[DFT-r2SCAN] Ba-Sr-Pt-Ga compound BaSrPt₂Ga₂ [P3̄m1]: Re ε_r at 633 nm wavelength = -5.2, ε″(633 nm) = 11
[DFT-r2SCAN] D022 hafnium trialuminide [I4/mmm]: Re ε_r at 633 nm wavelength = 16, ε″(633 nm) = 21
[DFT-r2SCAN] Ru5GaGe4 [P4/mmm]: Re ε_r at 633 nm wavelength = 5.9, ε″(633 nm) = 14
[DFT-r2SCAN] Hf-Ti-Ru compound Hf₃TiRu₄ [Pmmm]: Re ε_r at 633 nm wavelength = 11, ε″(633 nm) = 28
[DFT-r2SCAN] Cu2SnO3 [Imm2]: Re ε_r at 633 nm wavelength = 2.4, ε″(633 nm) = 4.5
[DFT-r2SCAN] La-Ir-Ag compound La₅IrAg₂ [Pbam]: Re ε_r at 633 nm wavelength = -8.4, ε″(633 nm) = 14
[DFT-r2SCAN] ScMg2 [P6/mmm]: Re ε_r at 633 nm wavelength = -9.2, ε″(633 nm) = 12
[DFT-r2SCAN] Ni₈Si₂As [Immm]: Re ε_r at 633 nm wavelength = -8.2, ε″(633 nm) = 16
[DFT-r2SCAN] ScRu₂Ge (scandium ruthenium germanide) [P4/mmm]: Re ε_r at 633 nm wavelength = 9.7, ε″(633 nm) = 13
[DFT-r2SCAN] Y-Pd-Ga compound Y₃Pd₂Ga₄ [C2/m]: Re ε_r at 633 nm wavelength = -6.7, ε″(633 nm) = 18
[DFT-r2SCAN] Ti-Ir-Cu-Ga compound TiIrCuGa [F4̄3m]: Re ε_r at 633 nm wavelength = 5.0, ε″(633 nm) = 29
[DFT-r2SCAN] Y₂CoPdGe₄ (yttrium cobalt palladium germanide) [Amm2]: Re ε_r at 633 nm wavelength = 3.2, ε″(633 nm) = 13
[DFT-r2SCAN] Ca-Nb-Ga compound CaNb₂Ga₄ [I4/mmm]: Re ε_r at 633 nm wavelength = 5.9, ε″(633 nm) = 16
[DFT-r2SCAN] Ta-Ir-Ga compound TaIrGa [P6̄2m]: Re ε_r at 633 nm wavelength = 21, ε″(633 nm) = 21
[DFT-r2SCAN] La-Ni-Pt-Zn compound La₃Ni₂PtZn₃ [P6̄2m]: Re ε_r at 633 nm wavelength = -3.6, ε″(633 nm) = 16
[DFT-r2SCAN] Ca3Ag2Ge4 [C2/m]: Re ε_r at 633 nm wavelength = 4.9, ε″(633 nm) = 12
[r2SCAN+rVV10] Sn₄As₃Se [Cmmm]: Re ε_r at 633 nm wavelength = 0.30, ε″(633 nm) = 47
[DFT-r2SCAN] La-Cu-Ga compound LaCu₂Ga₂ [I4/mmm]: Re ε_r at 633 nm wavelength = -6.4, ε″(633 nm) = 9.2
[DFT-r2SCAN] HfCu4ZnAl2 [R-3m]: Re ε_r at 633 nm wavelength = -4.1, ε″(633 nm) = 18
[DFT-r2SCAN] Ba-Rh-Ga-Sn compound BaRh₂GaSn [I4mm]: Re ε_r at 633 nm wavelength = 0.60, ε″(633 nm) = 16
[DFT-r2SCAN] SrMgCu4 [F-43m]: Re ε_r at 633 nm wavelength = -12, ε″(633 nm) = 13
[DFT-r2SCAN] Ba-Pt-Ag compound Ba₃Pt₂Ag₃ [Cmcm]: Re ε_r at 633 nm wavelength = 1.2, ε″(633 nm) = 10
[DFT-r2SCAN] LaPd₆Sb₄ (lanthanum palladium antimonide) [P6̄m2]: Re ε_r at 633 nm wavelength = -3.2, ε″(633 nm) = 14
[DFT-r2SCAN] Ta-V-Ru compound Ta₂VRu [Fm3̄m]: Re ε_r at 633 nm wavelength = 4.6, ε″(633 nm) = 31
[r2SCAN+rVV10] Ca-Rh-Pt compound Ca₆RhPt [Amm2]: Re ε_r at 633 nm wavelength = -6.6, ε″(633 nm) = 9.8
[DFT-r2SCAN] Ba-Zn-Ga-Al compound Ba₂Zn₄GaAl₃ [P4̄m2]: Re ε_r at 633 nm wavelength = -4.0, ε″(633 nm) = 19
[DFT-r2SCAN] Y-Rh-Zn compound YRh₄Zn₃ [P4/mmm]: Re ε_r at 633 nm wavelength = 1.3, ε″(633 nm) = 21
[DFT-r2SCAN] LaAu₃Si₂ (lanthanum gold silicide) [C2/m]: Re ε_r at 633 nm wavelength = 0.48, ε″(633 nm) = 19
[r2SCAN+rVV10] CaSnAs (calcium tin arsenide) [P4/nmm]: Re ε_r at 633 nm wavelength = 5.4, ε″(633 nm) = 9.8
[DFT-r2SCAN] Ca-Ga-Al compound CaGa₂Al₄ [Cmmm]: Re ε_r at 633 nm wavelength = -6.2, ε″(633 nm) = 33
[DFT-r2SCAN] Ta-Au compound Ta₂Au [I4/mmm]: Re ε_r at 633 nm wavelength = -1.4, ε″(633 nm) = 22
[DFT-r2SCAN] MoPt2GeSi2 [Pmc21]: Re ε_r at 633 nm wavelength = 11, ε″(633 nm) = 18